Computed values

When polar orthorhombic (Pca21) ZrO2 with Gd on 6.25% of the cation sites and compensating vacancies on 1.56% of the O sites (ε = -1% (biaxial), (111) film, Zr30Gd2O63 SQS supercell, uniform P reversal, oxygen moving across the cation planes via a Pbcm structure) is calculated with PBEsol (remark: not checked against measurements), the polarization switching barrier is 144.3 meV per formula unit, the energy offset of the reversed-polarization state from the starting state, without dopant migration is 22.1 meV per formula unit and the P_s along c (ΔP/2) is 66.8 μC cm⁻². We ran r²SCAN+rVV10 on polar orthorhombic (Pca21) Hf0.5Zr0.5O2 with Fe on 12.5% of the cation sites and compensating vacancies on 3.12% of the O sites (zero stress, single Hf14Zr14Fe4O62 SQS, homogeneous polarization switching via Pbcm, O ions crossing the cation planes) (remark: not checked against measurements; includes an atom's hop to another site; an electronic state is unsure) and found that its polarization switching barrier is 129.4 meV per formula unit, its energy offset of the reversed-polarization state from the starting state, without dopant migration is 20.0 meV per formula unit and its P_s along c (ΔP/2) is 72.6 μC cm⁻². When wurtzite Al0.67Sc0.33N with Gd on 2.08% of the cation sites (stress-free, one quasi-random Al31Sc16GdN48 cell, lowest unconstrained path found for polarization reversal in 48 formula units) is calculated with r²SCAN (remark: not checked against measurements), the polarization switching barrier is 63.0 meV per formula unit. When Ca-Ta co-doped wurtzite AlN with 16.7% Ca and 8.33% Ta on the cation sites (zero stress, one Al36Ca8Ta4N48 SQS supercell, best unconstrained minimum-energy path found for switching 48 f.u.) is calculated with PBEsol (remark: not checked against measurements), the polarization switching barrier is 67.6 meV per formula unit. We ran LDA on germanium-doped ZrO2 in the polar Pca2_1 phase, Ge on 6.25% of cation sites ((001) epitaxial film, biaxial strain of -2%, alloy modelled by one Zr30Ge2O64 SQS, spatially uniform switching via a tetragonal structure) (remark: not checked against measurements) and found that its polarization switching barrier is 24.5 meV per formula unit, its energy offset of the reversed-polarization state from the starting state, without dopant migration is 9.6 meV per formula unit and its P_s along c (ΔP/2) is 54.2 μC cm⁻². We ran r²SCAN on polar orthorhombic (Pca21) Hf0.5Zr0.5O2 with Ta on 3.12% of the cation sites and N on 1.56% of the anion sites (zero stress, one Zr16Hf15TaO63N SQS supercell, best unconstrained minimum-energy path found for switching 32 f.u.) (remark: not checked against measurements) and found that its polarization switching barrier is 60.4 meV per formula unit. When wz-AlN with a cation-site B concentration of 4.17% ((0001) film, biaxial strain ε = -3%, one Al46B2N48 quasirandom cell, lowest-lying unconstrained +P to −P path found, 48 f.u.) is calculated with HSE06 on r²SCAN+rVV10 geometries (remark: not checked against measurements), the polarization switching barrier is 94.4 meV per formula unit. We ran r²SCAN+rVV10 on wz-GaN with a cation-site Gd concentration of 16.7% ((0001)-oriented film at +3% epitaxial strain, biaxial, one Ga40Gd8N48 special quasirandom structure, uniform switching through the hexagonal layered (h-BN-type) phase) (remark: not checked against measurements) and found that its polarization switching barrier is 337.5 meV per formula unit and its energy offset of the reversed-polarization state from the starting state, without dopant migration is 1.4 meV per formula unit. We ran PBEsol on cerium-doped HfO2 in the polar Pca2_1 phase, Ce on 3.12% of cation sites (fully relaxed, one Hf31CeO64 SQS, uniform switching through the tetragonal P4_2/nmc structure) (remark: not checked against measurements) and found that its polarization switching barrier is 72.0 meV per formula unit, its energy offset of the reversed-polarization state from the starting state, without dopant migration is -0.1 meV per formula unit and its P_s along c (ΔP/2) is 53.1 μC cm⁻². When polar orthorhombic (Pca21) Hf0.5Zr0.5O2 with Pb on 9.38% of the cation sites and compensating vacancies on 4.69% of the O sites (zero stress, one Zr15Hf14Pb3O61 SQS supercell, best unconstrained minimum-energy path found for switching 32 f.u.) is calculated with r²SCAN (remark: not checked against measurements), the polarization switching barrier is 46.2 meV per formula unit. When titanium-doped HfO2 in the polar Pca2_1 phase, Ti on 6.25% of cation sites (film orientation (111), biaxial strain -1%, one Hf30Ti2O64 SQS, switching path: uniform, polar ↔ spacer layer swap) is calculated with PBEsol (remark: not checked against measurements), the polarization switching barrier is 71.0 meV per formula unit, the energy offset of the reversed-polarization state from the starting state, without dopant migration is 0.0 meV per formula unit and the P_s along c (ΔP/2) is 57.2 μC cm⁻². We ran LDA on polar orthorhombic (Pca21) Hf0.5Zr0.5O2 with La on 6.25% of the cation sites and compensating vacancies on 1.56% of the O sites ((001) film at +3% biaxial strain, one quasi-random Hf15Zr15La2O63 cell, uniform polarization reversal with oxygen crossing the cation planes, through Pbcm) (remark: not checked against measurements) and found that its polarization switching barrier is 136.0 meV per formula unit, its energy offset of the reversed-polarization state from the starting state, without dopant migration is 6.9 meV per formula unit and its P_s along c (ΔP/2) is 68.7 μC cm⁻². When B4-type AlN with 8.33% of its cation sites occupied by B, columnar dopant ordering along the c axis (mechanically free, Al44B4N48 cell, lowest of the unconstrained pathways found for reversing the polarization of 48 formula units) is calculated with r²SCAN+rVV10 (remark: not checked against measurements), the polarization switching barrier is 86.6 meV per formula unit. We ran LDA on N-substituted o-Hf0.5Zr0.5O2 (Pca2₁, polar) with N on 3.12% of anion sites and compensating vacancies on 1.56% of O sites (zero stress, single Hf16Zr16O61N2 SQS, homogeneous polarization switching via Pbcm, O ions crossing the cation planes) (remark: not checked against measurements) and found that its polarization switching barrier is 161.3 meV per formula unit, its energy offset of the reversed-polarization state from the starting state, without dopant migration is 16.8 meV per formula unit and its P_s along c (ΔP/2) is 67.1 μC cm⁻². We ran r²SCAN on polar orthorhombic (Pca21) Hf0.5Zr0.5O2 with Mg on 3.12% of the cation sites and compensating vacancies on 1.56% of the O sites (zero external stress, one special quasi-random Zr16Hf15MgO63 cell, domain-wall-free switching with interchange of the spacer and polar layers) (remark: not checked against measurements; another path to the same state is lower) and found that its polarization switching barrier is 76.6 meV per formula unit. We ran LDA on wz-GaN with a cation-site Yb concentration of 4.17% (zero external stress, single Ga46Yb2N48 SQS cell, concerted ferroelectric switching via layered hexagonal geometry) (remark: not checked against measurements) and found that its polarization switching barrier is 448.4 meV per formula unit, its energy offset of the reversed-polarization state from the starting state, without dopant migration is 0.0 meV per formula unit and its P_s along c (ΔP/2) is 134.0 μC cm⁻². We ran HSE06 on r²SCAN+rVV10 geometries on wurtzite GaN doped with O (6.25% of anion sites), charge-compensated by cation vacancies (2.08% of cation sites) (mechanically free, Ga47N45O3 cell, lowest of the unconstrained pathways found for reversing the polarization of 48 formula units) (remark: not checked against measurements) and found that its polarization switching barrier is 102.7 meV per formula unit. When wz-AlN with a cation-site B concentration of 16.7% ((0001) film, biaxial strain ε = +1%, one Al40B8N48 quasirandom cell, lowest-lying unconstrained +P to −P path found, 48 f.u.) is calculated with r²SCAN+rVV10 (remark: not checked against measurements), the polarization switching barrier is 77.4 meV per formula unit. When polar orthorhombic (Pca21) Hf0.5Zr0.5O2 with Ba on 3.12% of the cation sites and compensating vacancies on 1.56% of the O sites (zero stress, one Zr16Hf15BaO63 SQS supercell, best unconstrained minimum-energy path found for switching 32 f.u.) is calculated with r²SCAN+rVV10 (remark: not checked against measurements), the polarization switching barrier is 51.9 meV per formula unit. We ran r²SCAN+rVV10 on wz-Ga0.75Sc0.25N with a cation-site La concentration of 12.5% (zero stress, one Ga30Sc12La6N48 SQS supercell, best unconstrained minimum-energy path found for switching 48 f.u.) (remark: not checked against measurements) and found that its polarization switching barrier is 53.0 meV per formula unit. We ran PBEsol on polar orthorhombic (Pca21) HfO2 with Sm on 6.25% of the cation sites and compensating vacancies on 1.56% of the O sites (fully relaxed, one Hf30Sm2O63 SQS, uniform switching through the tetragonal P4_2/nmc structure) (remark: not checked against measurements; the tetragonal structure is distorted) and found that its polarization switching barrier is 66.0 meV per formula unit, its energy offset of the reversed-polarization state from the starting state, without dopant migration is 25.4 meV per formula unit and its P_s along c (ΔP/2) is 49.1 μC cm⁻². When Zn-Hf co-doped wurtzite GaN with 8.33% Zn and 8.33% Hf on the cation sites (zero stress, one Ga40Zn4Hf4N48 SQS supercell, best unconstrained minimum-energy path found for switching 48 f.u.) is calculated with r²SCAN (remark: not checked against measurements), the polarization switching barrier is 96.8 meV per formula unit. We ran PBEsol on wurtzite GaN with Hf on 6.25% of the cation sites and compensating vacancies on 2.08% of the cation sites (stress-free, one quasi-random Ga44Hf3N48 cell, lowest unconstrained path found for polarization reversal in 48 formula units) (remark: not checked against measurements) and found that its polarization switching barrier is 98.5 meV per formula unit. We ran r²SCAN+rVV10 on wz-Al0.75Sc0.25N with a cation-site La concentration of 16.7% ((0001) film, biaxial strain ε = +3%, one Al28Sc12La8N48 quasirandom cell, lowest-lying unconstrained +P to −P path found, 48 f.u.) (remark: not checked against measurements) and found that its polarization switching barrier is 23.1 meV per formula unit.